{"compound": "B2 TiRh", "experimental value": "TiRh (phase not stated): formation enthalpy = -0.741 eV/atom (calorimetry at 1400 K, high-temperature mixing calorimetry)", "method": "revPBE", "formation energy [eV per atom]": -0.72}
{"compound": "W2Mo2Se5Te3", "space_group": "#156", "method": "PET-OMat-S+D3(BJ) (machine-learned potential)", "formation energy [eV per atom]": -0.43}
{"compound": "Au3Br2I", "space_group": "#139", "method": "MACE-MPA-0 (machine-learned potential)", "remark": "doubtful: it relaxed to a cell whose proportions differ from the given one's by over 8%", "formation energy [eV per atom]": 0.05}
{"compound": "HfNbN2", "space_group": "#187", "method": "MACE-MPA-0 (machine-learned potential)", "formation energy [eV per atom]": -1.32}
{"compound": "V2PBr", "space_group": "Amm2", "method": "vdW-DF", "remark": "doubtful: it includes the strain energy of another functional's geometry", "formation energy [eV per atom]": -0.52}
{"compound": "SrTi2SnO6", "space_group": "P4/mmm", "method": "PBEsol", "formation energy [eV per atom]": -2.77}
{"compound": "LaSbIn2O6", "space_group": "#155", "method": "PBEsol", "formation energy [eV per atom]": -1.87}
{"compound": "TiNiSi", "space_group": "#216", "method": "PBE", "formation energy [eV per atom]": -0.77}
{"compound": "NbRe3S4Se4", "space_group": "#6", "method": "r2SCAN", "remark": "doubtful: it includes the strain energy of another functional's geometry", "formation energy [eV per atom]": -0.59}
{"compound": "ordered Hf0.25Zr0.75O2", "space_group": "#21", "method": "r2SCAN", "formation energy [eV per atom]": -3.72}
{"compound": "ordered Sc0.5Ga0.5N", "space_group": "#156", "method": "PBE+D2", "remark": "doubtful: it includes the strain energy of another functional's geometry", "formation energy [eV per atom]": -1.12}
{"compound": "ZrPtSi2", "space_group": "#31", "method": "PET-OMat-S (machine-learned potential)", "formation energy [eV per atom]": -0.71}
{"compound": "InScO3", "space_group": "#167", "method": "PBEsol", "formation energy [eV per atom]": -2.51}
{"compound": "Hf4Fe6CoGe6", "space_group": "#229", "method": "PBE", "formation energy [eV per atom]": -0.47}
{"compound": "WMoP2I2", "space_group": "P-6m2", "method": "PBE+D3(BJ)", "formation energy [eV per atom]": 0.06}
{"compound": "TaNb2WO8", "space_group": "Cmm2", "method": "PBE", "remark": "doubtful: it includes the strain energy of another functional's geometry", "formation energy [eV per atom]": -2.40}